Task: estimate the MS2 result for RbKPdBr2Cl2 [P2/m] (remark: doubtful: it includes the strain energy of another functional's geometry).
Answer: energy relative to the composition-weighted average of RbKPdBr4 and RbKPdCl4 in their Pmmm forms 0.472 meV per atom